amorphous InGaZnO4 of low density (4.75 g/cm³), O atom (bonded to 3 Ga and 1 Zn at 1.81 to 2.21 Å), defect-free, quenched sample 7; r²SCAN (remark: such values missed their lab check; a learned potential made the glass); ¹⁷O quadrupolar coupling constant C_Q: -2.98 MHz; EFG asymmetry parameter η: 0.88